Computed values

formula & space group & system & method & remark & result \\
\hline
YHOS & P21/m & Zr substituting for Y, 1 in 8 & GAM & - & total spin moment per cell 0.999 Bohr magnetons; maximum local spin moment 0.595 Bohr magnetons \\
tin germanide SnGe$_6$ & Imm2 & As at the Ge position (As$_{Ge}$) (site 2 of 7), 1/24 substitution & HSE06 & doubtful: it includes the strain energy of another functional's geometry & substitution energy 0.6 eV \\
NiAg2Cu4 & R3m & (11-20) surface, 6.6 Å film & HSE06 & doubtful: it includes the strain energy of another functional's geometry & surface formation energy 0.8 J m⁻² \\
ZnAlAsS & R3m & (11$\bar{2}$0) surface, d$_{slab}$ = 5.9 Å & N12 & - & electron affinity χ 4.1 eV \\
manganese nickel silicide Mn$_2$Ni$_5$Si & Pbam & - & BEEF-vdW & - & DOS within ~0.4 eV of E$_F$ 0.557 states/eV per atom; degree of spin polarisation around E$_F$ -14.73 %; maximum local spin moment 3.446 Bohr magnetons \\
NiAs-type NbS & - & (11$\bar{2}$0) surface, d$_{slab}$ = 4.9 Å & HSE06 & - & work function 3.5 eV \\
high-pressure clinoenstatite (MgSiO$_3$) & C2/c & In at the Mg position (In$_{Mg}$) (site 1 of 2), 1/12 substitution & r2SCAN+D3(BJ)-ATM & - & total spin moment per cell 1 Bohr magnetons; maximum local spin moment 0.238 Bohr magnetons \\
corundum-type V2O3 & R-3c & (10-11) surface, 4.0 Å film & PBEsol & doubtful & surface formation energy 1.4 J m⁻² \\
copper bismuth oxide Cu$_2$BiO$_4$ & C2/c & - & vdW-DF-cx & - & DOS within ~0.4 eV of E$_F$ 0.473 states/eV per atom; maximum local spin moment 0.002 Bohr magnetons \\
Sr$_2$Ag$_2$In intermetallic & P4/mbm & (101) surface, d$_{slab}$ = 9.4 Å & HISS & - & work function 2.7 eV \\
gallium aluminum nitride GaAl$_6$N$_7$ & Imm2 & C at the N position (C$_{N}$) (site 1 of 4), doped with 14.3% carbon & r2SCAN & doubtful & total spin moment per cell 0.250 Bohr magnetons; maximum local spin moment 0.079 Bohr magnetons \\
TeAsI & P2$_1$/m & - & rVV10 & without LO-TO splitting & maximum zone-center phonon frequency (no LO-TO splitting) 196 1/cm \\
LaIrRhSb2 & P4/nmm & (100) surface, 4.6 Å film & vdW-DF-cx & - & DOS within ~0.2 eV of E$_F$ 0.351 states/eV per atom \\
yttrium sulfide YS & - & (001) thin film, ~11 Å thick, outermost Y replaced by Lu & PBEsol & - & average nearest-neighbor distance ⟨d$_{NN}$⟩ 2.642 angstrom; separation of the outermost nuclei along the surface normal 8.445 angstrom; nearest-neighbor distance between a substituted site and the rest of the film 2.544 angstrom \\
AgInSTe & I2$_1$2$_1$2$_1$ & Al at the In position (Al$_{In}$), 1/8 substitution & WC & doubtful: it includes the strain energy of another functional's geometry & substitution energy -0.8 eV \\
indium chromium sulfide InCrS$_3$ & - & Sb at the S position (Sb$_{S}$) (next to 1 Cr and 2 In) in a sheet, 1/12 substitution & r2SCAN & doubtful: the moment doesn't fit the electron count, so bands are partly filled on this k-mesh & total spin moment per cell 12.33 Bohr magnetons; maximum local spin moment 3.079 Bohr magnetons \\
magnesium hafnium sulfide MgHf$_4$S$_8$ & C2/m & neutral Hf vacancy defect (Vac$_{Hf}$) (site 1 of 2), 26-atom simulation cell & r2SCAN & - & DOS within ~0.4 eV of E$_F$ 0.007 states/eV per atom \\
potassium magnesium tin telluride K$_2$MgSnTe$_4$ & I$\bar{4}$2m & (100) surface, d$_{slab}$ = 4.3 Å & SOGGA & - & electron affinity χ 3.7 eV \\
SrAuAs & P63/mmc & Se substituting for As, 1 in 8 & HSE06 & - & computed electronic gap between occupied and empty levels 0.000 eV \\
V$_2$Pt$_3$Zn intermetallic & P4/mmm & (101) surface, d$_{slab}$ = 10.6 Å & SOGGA & - & net magnetic moment μ 0.1 μ_B/atom \\
potassium chloride KCl$_2$ & C2/m & (010) surface, d$_{slab}$ = 4.3 Å & TPSS & - & computed minimum direct energy gap 3.149 eV \\
Sc3Al3N2O6 & C2/m & neutral Sc vacancy (6-fold site), 28-atom cell, from the pure elements & PBEsol & - & defect formation energy 10.1 eV \\
vanadium gallium carbide V$_4$GaC$_2$ & Cmcm & Cd at the Ga position (Cd$_{Ga}$), 1/6 substitution & SevenNet-l3i5 (machine-learned potential) & - & substitution energy 1.8 eV \\
Ti2Ni2Ag & P4/mbm & Zr substituting for Ti, 1 in 12 & HSE06 & - & DOS within ~0.4 eV of E$_F$ 0.532 states/eV per atom \\